Simulation summary

r²SCAN run on Er2Fe2Si2C(100) surface [C2/m], terminated by half a layer of C over Er finished: specific surface energy = 2.24 J m⁻²
r²SCAN run on Cu3AsO4(331) surface [P-43m], terminated by O over O, 2 Cu (out of Cu3As) and O finished: work function φ = 5.53 eV
r2SCAN+rVV10 with HSE06 band edges run on AgAlSiSe4 [I-4], aluminum-site vanadium, in the growth that favours it most finished: defect formation energy at the valence band maximum (q = +2) = 0.37 eV, defect formation energy at the valence band maximum (q = +1) = 0.19 eV, defect formation energy at the valence band maximum (q = 0) = 0.73 eV, defect formation energy at the valence band maximum (q = -1) = 2.60 eV, defect formation energy at the valence band maximum (q = -2) = 5.91 eV
r2SCAN with HSE06 band edges run on double perovskite barium indium niobate, N_O defect (remark: further charges may be stable) finished: ZPL energy for electron capture by the 0 charge state = 3.31 eV, structural relaxation energy after a defect of charge 0 captures an electron = 1.20 eV, mean phonon energy Eph for capture of an electron by the 0 charge state = 53 meV, S (Huang–Rhys, lower bound) for e⁻ capture at q = 0 = 22.8, classical nonradiative multiphonon (NMP) barrier for electron capture in charge state 0 = 0.92 eV, PL peak position for radiative electron capture by the 0 charge state = 2.11 eV
HSE06 run on chalcopyrite BeGeAs2, Ge_Be defect (remark: further charges may be stable) finished: (+2/+1) double donor level above the valence band = 1.17 eV, (+2/+1) double donor level below the conduction band = 0.13 eV, (+1/0) donor level above the valence band = 1.26 eV, (+1/0) donor level below the conduction band = 0.03 eV
r2SCAN+rVV10 with HSE06 band edges run on rock-salt PbTe [Fm-3m], Te on Pb's site, in the growth that favours it most (remark: further charges may be stable) finished: defect formation energy at the valence band maximum (q = +2) = -0.01 eV, defect formation energy at the valence band maximum (q = +1) = 0.48 eV, defect formation energy at the valence band maximum (q = 0) = 1.09 eV, defect formation energy at the valence band maximum (q = -1) = 1.67 eV, defect formation energy at the valence band maximum (q = -2) = 2.19 eV
DD-RSH-CAM run on SrGa2As2 [P2/m], Te_As defect, site 2n at 0.26 0.5 0.53 finished: (+1/0) donor level above the valence band = 0.88 eV, (+1/0) donor level below the conduction band = 0.00 eV
r²SCAN run on double perovskite strontium aluminum tantalate(111) surface [Fm-3m], terminated by half a layer of Al over SrO3 finished: specific surface energy = 1.87 J m⁻²